First-principles data

compound & symmetry & case & method & remark & result \\
\hline
Mg(ClO3)2·2H2O & No. 14 & holes in the valence band & r2SCAN with spin–orbit coupling & - & Seebeck coefficient S at T = 600 K and doping concentration 1e+18 cm⁻³ 794 μV K⁻¹; Seebeck coefficient S at T = 600 K and doping concentration 1e+19 cm⁻³ 596 μV K⁻¹; Seebeck coefficient S at T = 600 K and doping concentration 1e+20 cm⁻³ 399 μV K⁻¹; Seebeck coefficient S at T = 600 K and doping concentration 1e+21 cm⁻³ 212 μV K⁻¹ \\
ordered CdTe0.5Se0.5 & No. 122 & electron transport & r2SCAN with spin–orbit coupling & - & Seebeck coefficient S at T = 600 K and doping concentration 1e+18 cm⁻³ -286 μV K⁻¹; Seebeck coefficient S at T = 600 K and doping concentration 1e+19 cm⁻³ -120 μV K⁻¹ \\
BaSrMgWO6 & No. 216 & electron transport & HSE06 with spin–orbit coupling & - & Seebeck coefficient S at T = 600 K and doping concentration 1e+18 cm⁻³ -752 μV K⁻¹; Seebeck coefficient S at T = 600 K and doping concentration 1e+19 cm⁻³ -554 μV K⁻¹; Seebeck coefficient S at T = 600 K and doping concentration 1e+20 cm⁻³ -357 μV K⁻¹; Seebeck coefficient S at T = 600 K and doping concentration 1e+21 cm⁻³ -170 μV K⁻¹ \\
La2O2(CO3) & No. 15 & holes in the valence band & HSE06 with spin–orbit coupling & - & Seebeck coefficient S at T = 600 K and doping concentration 1e+18 cm⁻³ 728 μV K⁻¹; Seebeck coefficient S at T = 600 K and doping concentration 1e+19 cm⁻³ 530 μV K⁻¹; Seebeck coefficient S at T = 600 K and doping concentration 1e+20 cm⁻³ 332 μV K⁻¹; Seebeck coefficient S at T = 600 K and doping concentration 1e+21 cm⁻³ 137 μV K⁻¹ \\
CsLi2(OH)3 & No. 11 & electron transport & HSE06 with spin–orbit coupling & - & Seebeck coefficient S at T = 600 K and doping concentration 1e+18 cm⁻³ -496 μV K⁻¹; Seebeck coefficient S at T = 600 K and doping concentration 1e+19 cm⁻³ -300 μV K⁻¹; Seebeck coefficient S at T = 600 K and doping concentration 1e+20 cm⁻³ -126 μV K⁻¹ \\
YScGe2O7 & No. 5 & electron transport & HSE06 with spin–orbit coupling & - & Seebeck coefficient S at T = 600 K and doping concentration 1e+18 cm⁻³ -488 μV K⁻¹; Seebeck coefficient S at T = 600 K and doping concentration 1e+19 cm⁻³ -292 μV K⁻¹; Seebeck coefficient S at T = 600 K and doping concentration 1e+20 cm⁻³ -119 μV K⁻¹ \\
InAl2P3 & No. 9 & electron transport & r2SCAN with spin–orbit coupling & - & Seebeck coefficient S at T = 600 K and doping concentration 1e+18 cm⁻³ -558 μV K⁻¹; Seebeck coefficient S at T = 600 K and doping concentration 1e+19 cm⁻³ -363 μV K⁻¹; Seebeck coefficient S at T = 600 K and doping concentration 1e+20 cm⁻³ -184 μV K⁻¹; Seebeck coefficient S at T = 600 K and doping concentration 1e+21 cm⁻³ -60 μV K⁻¹ \\
InF2 & C2/c & holes & r2SCAN with spin–orbit coupling & - & Seebeck coefficient S at T = 600 K and doping concentration 1e+18 cm⁻³ 648 μV K⁻¹; Seebeck coefficient S at T = 600 K and doping concentration 1e+19 cm⁻³ 450 μV K⁻¹; Seebeck coefficient S at T = 600 K and doping concentration 1e+20 cm⁻³ 255 μV K⁻¹; Seebeck coefficient S at T = 600 K and doping concentration 1e+21 cm⁻³ 78 μV K⁻¹ \\
C2H9NO6P2 & No. 2 & electron transport & r2SCAN with spin–orbit coupling & - & Seebeck coefficient S at T = 600 K and doping concentration 1e+18 cm⁻³ -549 μV K⁻¹; Seebeck coefficient S at T = 600 K and doping concentration 1e+19 cm⁻³ -352 μV K⁻¹; Seebeck coefficient S at T = 600 K and doping concentration 1e+20 cm⁻³ -167 μV K⁻¹; Seebeck coefficient S at T = 600 K and doping concentration 1e+21 cm⁻³ -42 μV K⁻¹ \\
K2ZrSi3O9 & P63/m & holes & r2SCAN with spin–orbit coupling & The holes are so heavy that they may hop rather than move in bands, which the calculation assumes & Seebeck coefficient S at T = 600 K and doping concentration 1e+18 cm⁻³ 838 μV K⁻¹; Seebeck coefficient S at T = 600 K and doping concentration 1e+19 cm⁻³ 640 μV K⁻¹; Seebeck coefficient S at T = 600 K and doping concentration 1e+20 cm⁻³ 442 μV K⁻¹; Seebeck coefficient S at T = 600 K and doping concentration 1e+21 cm⁻³ 245 μV K⁻¹ \\
Ag2CdGeS4 & No. 31 & holes in the valence band & HSE06 with spin–orbit coupling & - & Seebeck coefficient S at T = 600 K and doping concentration 1e+18 cm⁻³ 637 μV K⁻¹; Seebeck coefficient S at T = 600 K and doping concentration 1e+19 cm⁻³ 440 μV K⁻¹; Seebeck coefficient S at T = 600 K and doping concentration 1e+20 cm⁻³ 254 μV K⁻¹; Seebeck coefficient S at T = 600 K and doping concentration 1e+21 cm⁻³ 113 μV K⁻¹ \\
BaZn2P2 & I4/mmm & holes & HSE06 with spin–orbit coupling & - & Seebeck coefficient S at T = 600 K and doping concentration 1e+18 cm⁻³ 474 μV K⁻¹; Seebeck coefficient S at T = 600 K and doping concentration 1e+19 cm⁻³ 317 μV K⁻¹; Seebeck coefficient S at T = 600 K and doping concentration 1e+20 cm⁻³ 160 μV K⁻¹; Seebeck coefficient S at T = 600 K and doping concentration 1e+21 cm⁻³ 99 μV K⁻¹ \\
Sb2OSe2 & No. 12 & holes in the valence band & r2SCAN with spin–orbit coupling & The undoped crystal's own electrons and holes change the coefficient by 10 μV/K or more up to 10¹⁹ per cm³ at 900 K, and the second set's often at heavier doping and lower temperature too. Those values, of which some even have their sign reversed, hang on the gap, and on giving electrons and holes the same relaxation time. r2SCAN usually makes a gap too narrow. HSE06 gives these bands a gap of 1.35 eV & Seebeck coefficient S at T = 600 K and doping concentration 1e+18 cm⁻³ 755 μV K⁻¹; Seebeck coefficient S at T = 600 K and doping concentration 1e+19 cm⁻³ 558 μV K⁻¹; Seebeck coefficient S at T = 600 K and doping concentration 1e+20 cm⁻³ 360 μV K⁻¹; Seebeck coefficient S at T = 600 K and doping concentration 1e+21 cm⁻³ 166 μV K⁻¹ \\
TbCoSi3 & No. 107 & electron transport & r2SCAN with spin–orbit coupling & The undoped crystal's own electrons and holes change the coefficient by 10 μV/K or more up to 10²¹ per cm³ at 300 K, up to 10²¹ at 600 K and up to 10²¹ at 900 K, and the second set's often at heavier doping and lower temperature too. Those values, of which some even have their sign reversed, hang on the overlap, and on giving electrons and holes the same relaxation time & Seebeck coefficient S at T = 600 K and doping concentration 1e+18 cm⁻³ 0 μV K⁻¹; Seebeck coefficient S at T = 600 K and doping concentration 1e+19 cm⁻³ 0 μV K⁻¹; Seebeck coefficient S at T = 600 K and doping concentration 1e+20 cm⁻³ 0 μV K⁻¹; Seebeck coefficient S at T = 600 K and doping concentration 1e+21 cm⁻³ -2 μV K⁻¹ \\
C3H5LiO2 & P21/c & holes & r2SCAN with spin–orbit coupling & The holes are so heavy that they may hop rather than move in bands, which the calculation assumes & Seebeck coefficient S at T = 600 K and doping concentration 1e+18 cm⁻³ 879 μV K⁻¹; Seebeck coefficient S at T = 600 K and doping concentration 1e+19 cm⁻³ 681 μV K⁻¹; Seebeck coefficient S at T = 600 K and doping concentration 1e+20 cm⁻³ 482 μV K⁻¹; Seebeck coefficient S at T = 600 K and doping concentration 1e+21 cm⁻³ 285 μV K⁻¹ \\
6R-PbI2 & - & electron transport & HSE06 with spin–orbit coupling & - & Seebeck coefficient S at T = 600 K and doping concentration 1e+18 cm⁻³ -543 μV K⁻¹; Seebeck coefficient S at T = 600 K and doping concentration 1e+19 cm⁻³ -346 μV K⁻¹; Seebeck coefficient S at T = 600 K and doping concentration 1e+20 cm⁻³ -163 μV K⁻¹; Seebeck coefficient S at T = 600 K and doping concentration 1e+21 cm⁻³ -34 μV K⁻¹ \\